Computed values

Crystal	Symmetry	System	Functional	Remark	Result
Mn2Fe3Ni3	P4mm	neutral Ni vacancy (next to 4 Fe, 4 Mn and 4 Ni), 32-atom cell	PBEsol	doubtful	N(E) within ~0.4 eV of E$_F$ 1.068 states/eV per atom; spin polarization near the Fermi level 34.78 %
Mo$_5$Pt$_4$	I4/mmm, No. 139	neutral platinum monovacancy, cell size N$_{atoms}$ = 27	HSE06	-	N(E) within ~0.4 eV of E$_F$ 0.661 states/eV per atom
V$_3$Mo$_3$B$_4$	C2, No. 5	titanium-for-vanadium substitution (6-fold site), substituted fraction x = 1/9	PBEsol	-	N(E) within ~0.4 eV of E$_F$ 0.436 states/eV per atom
HfNb$_2$VN$_4$	P3m1, No. 156	neutral nitrogen monovacancy (next to 3 Hf and 3 Nb), cell size N$_{atoms}$ = 32	PBEsol	-	N(E) within ~0.4 eV of E$_F$ 0.394 states/eV per atom
ZrFe$_6$P$_4$	P-6m2, No. 187	neutral iron monovacancy (12-fold site), cell size N$_{atoms}$ = 33	LDA	-	N(E) within ~0.4 eV of E$_F$ 0.834 states/eV per atom
Ca$_2$RhPt$_3$	R-3m, No. 166	neutral carbon interstitial, cell size N$_{atoms}$ = 24	rev-vdW-DF2	-	N(E) within ~0.4 eV of E$_F$ 0.549 states/eV per atom
Ac$_2$CoCuO$_6$	C2/m, No. 12	neutral copper monovacancy, cell size N$_{atoms}$ = 40	r2SCAN	doubtful: the cell isn't fully relaxed	N(E) within ~0.4 eV of E$_F$ 0.275 states/eV per atom; spin polarization near the Fermi level -34.62 %; M$_{tot}$ per cell 3.575 μ_B; largest local magnetic moment (spin contribution) 1.898 μ_B
Sr$_2$RuCoO$_6$	C2/m, No. 12	-	r2SCAN+rVV10	-	N(E) within ~0.4 eV of E$_F$ 0.390 states/eV per atom; spin polarization near the Fermi level 9.22 %; largest local magnetic moment (spin contribution) 3.006 μ_B
Sc5Co2Au	Fmmm	Li substituting for Au, 1 in 4	optPBE-vdW	-	N(E) within ~0.4 eV of E$_F$ 1.067 states/eV per atom
Cr$_8$BC$_3$	P422, No. 89	-	TPSS	-	N(E) within ~0.4 eV of E$_F$ 0.866 states/eV per atom
Ga$_6$N$_3$P$_2$As	Pm, No. 6	-	r2SCAN+D4	-	N(E) within ~0.4 eV of E$_F$ 0.026 states/eV per atom
Nb$_2$CrFe$_3$	R-3m, No. 166	antimony-for-chromium substitution, substituted fraction x = 1/4	PBEsol	-	N(E) within ~0.4 eV of E$_F$ 1.268 states/eV per atom; spin polarization near the Fermi level -12.55 %; M$_{tot}$ per cell 7.007 μ_B; largest local magnetic moment (spin contribution) 0.857 μ_B
TiPtSe$_3$Te	P3m1, No. 156	neutral hydrogen interstitial, cell size N$_{atoms}$ = 24	optB86b-vdW	-	N(E) within ~0.4 eV of E$_F$ 0.519 states/eV per atom
Y$_3$Al$_4$Ge$_2$	P31m, No. 157	antimony-for-germanium substitution, substituted fraction x = 1/6	HSE06	-	N(E) within ~0.4 eV of E$_F$ 0.330 states/eV per atom
MoPd$_5$	Cmmm, No. 65	neutral palladium monovacancy (site 2 of 3), cell size N$_{atoms}$ = 36	PBEsol	-	N(E) within ~0.4 eV of E$_F$ 0.940 states/eV per atom
Ca$_4$AuAg$_2$In	R-3m, No. 166	cadmium-for-gold substitution, substituted fraction x = 1/4	HSE06	-	N(E) within ~0.4 eV of E$_F$ 0.465 states/eV per atom
SrPd$_4$Bi$_2$	I4/mcm, No. 140	-	HSE06	-	N(E) within ~0.4 eV of E$_F$ 0.425 states/eV per atom
Sc4Rh7Ge6	Im-3m	Hf substituting for Sc, 1 in 8	PBEsol	-	N(E) within ~0.4 eV of E$_F$ 0.424 states/eV per atom
Ca$_2$RhNi$_3$Sb$_4$	P-4m2, No. 115	-	HSE12	-	N(E) within ~0.4 eV of E$_F$ 0.394 states/eV per atom
Zr$_3$IrRhNiAl$_3$	P3, No. 143	neutral aluminum monovacancy, cell size N$_{atoms}$ = 27	r2SCAN+SOC	-	N(E) within ~0.4 eV of E$_F$ 0.541 states/eV per atom
TiPtTe$_4$	P-3m1, No. 164	-	HSE06+D3(BJ)	-	N(E) within ~0.4 eV of E$_F$ 0.315 states/eV per atom
CoPdZnO$_4$	Imma, No. 74	aluminum-for-zinc substitution, substituted fraction x = 1/4	PBEsol	doubtful: it relaxed to a cell whose proportions differ from the given one's by over 8%	N(E) within ~0.4 eV of E$_F$ 0.329 states/eV per atom; spin polarization near the Fermi level 10.06 %; M$_{tot}$ per cell 0.730 μ_B; largest local magnetic moment (spin contribution) 0.392 μ_B
Zr$_2$ZnSi	C2, No. 5	-	r2SCAN+rVV10	-	N(E) within ~0.4 eV of E$_F$ 0.590 states/eV per atom
CaLa2Zn	P4mm	neutral La-on-Ca antisite, 32-atom cell	r2SCAN	-	N(E) within ~0.4 eV of E$_F$ 1.126 states/eV per atom